1. Ir2RhCo4Ni [P4/mmm]: PBEsol unit-cell parameter a 3.638 Å, cell parameter along the c axis 7.036 Å
2. TaV4Mo5(101) surface [P4/mmm], 9.0 Å thin film: r2SCAN+SOC N(E) within ~0.2 eV of EF 0.860 states/eV per atom
3. TaIrNiZn(100) surface [I-4m2], 5.8 Å thin film: PET-OMat-S (machine-learned potential) specific surface energy 2.2 J/m²
4. SrPtSn3 [Fmm2]: PBEsol incompressibility 71 GPa
5. Nb3Au [Pm-3n], La substituting for Nb, 4.17% La: r2SCAN unit-cell parameter a 5.259 Å, average nearest-neighbor distance at the 14-coordinate dopant site 3.158 Å, relative change in volume per atom 2.474 %
6. Mg5Rh6Cu [C2/m], gold substituting for rhodium (next to 2 Cu, 6 Mg and 6 Rh), 1/12 substitution: r2SCAN+rVV10 N(E) within ~0.4 eV of EF 0.682 states/eV per atom
7. ordered Pt2ZnSi0.75Ge0.25 [Cm]: MACE-MPA-0 (machine-learned potential) transverse elastic wave velocity in the polycrystal 1.789 km s⁻¹, Debye temperature from elastic constants 236.5 K
8. Cu2CdGeTe4 [I-42m]: TPSSh calculated HOMO-LUMO energy gap ΔEHL 0.492 eV
9. SrMg2CrN4(010) surface [Pmn21], 11.2 Å thin film: LDA+U (remark: doubtful: it includes the strain energy of another functional's geometry) specific surface energy 1.2 J/m²
10. NaLiBeGeSe4 [I-4]: MACE-MPA-0+D3(BJ) (machine-learned potential) Voigt–Reuss–Hill shear modulus 14.59 GPa, Young's modulus (Voigt–Reuss–Hill average) 38.90 GPa, C11 79.10 GPa, C12 32.79 GPa, C13 34.47 GPa, C33 33.74 GPa
11. MgAl2B6 [P6/mmm]: PBEsol frequency of the lowest Γ-point optical mode (negative values denote imaginary frequencies) 249.4 cm^-1
12. HfZrMoIr [F-43m], (110) surface, 6.9 Å film: HSE06 workfunction 4.3 eV